Calculated properties

crystal	space group	system	method	computed E_gap [eV]
SrMn2C2	I4/mmm	(100) surface, 7.1 Å film	optB88-vdW	0.00